r²SCAN+rVV10//rev-vdW-DF2 gives an adlayer of MoCp on Mo(321) (surface cell area 1.11 nm²) (remark: not checked against measurements) an average formation energy per adsorbate at a coverage of 0.9 nm⁻², relative to bulk Mo and gas-phase CH4 and H2 of 4.37 eV, an average formation energy per adsorbate at a coverage of 1.8 nm⁻², relative to bulk Mo and gas-phase CH4 and H2 of 4.14 eV, an average formation energy per adsorbate at a coverage of 2.7 nm⁻², relative to bulk Mo and gas-phase CH4 and H2 of 4.24 eV, an average formation energy per adsorbate at a coverage of 3.6 nm⁻², relative to bulk Mo and gas-phase CH4 and H2 of 4.52 eV, an average formation energy per adsorbate at a coverage of 4.5 nm⁻², relative to bulk Mo and gas-phase CH4 and H2 of 5.13 eV and an average formation energy per adsorbate at a coverage of 6.3 nm⁻², relative to bulk Mo and gas-phase CH4 and H2 of 6.29 eV.
rev-vdW-DF2 predicts that an adlayer of Cp on Mo/Si-terminated tetragonal MoSi2(110) (surface cell area 1.25 nm²) (remark: not checked against measurements) has an adlayer formation energy per adsorbate at 0.8/nm², with gaseous CH4 and H2 as reference states of 4.84 eV, an adlayer formation energy per adsorbate at 1.6/nm², with gaseous CH4 and H2 as reference states of 4.94 eV, an adlayer formation energy per adsorbate at 2.4/nm², with gaseous CH4 and H2 as reference states of 4.97 eV, an adlayer formation energy per adsorbate at 3.2/nm², with gaseous CH4 and H2 as reference states of 5.14 eV, an adlayer formation energy per adsorbate at 4.0/nm², with gaseous CH4 and H2 as reference states of 5.50 eV and an adlayer formation energy per adsorbate at 4.8/nm², with gaseous CH4 and H2 as reference states of 5.75 eV.